PBEsol on HSE06 geometries run on gallium(III) nitride (GaN), pair made of an arsenic-for-nitrogen substitution and fluorine in an interstitial position, charge 0, spin 1/2, about Cs symmetry, nucleus: Ga with 3 N at 1.93 to 1.95 Å, 1 F at 2.15 Å and 1 As at 2.40 Å, 2.4 Å from the atom with the most spin (remark: this charge is never the stable one) finished: ⁶⁹Ga quadrupolar coupling constant CQ = 35.2 MHz, spin density integrated over the atom's Voronoi cell = 0.046 electrons